Simulation summary

formula & symmetry & system & theory & remark & C$_{Q}$(⁵³Cr) [MHz] \\
\hline
zinc blende Si$_{0.5}$Ge$_{0.5}$ & F-43m, cubic & Cr at an interstitial site (Cr$_{\mathrm{i}}$), an ordered alloy, charge +1, spin 5/2, about Td symmetry, nucleus: Cr with 4 Si at 2.51 Å and 6 Ge at 2.81 to 2.82 Å, part of the defect and with the most spin & DD-PBE0 on HSE06 geometries & not checked against measurements & 0.00 \\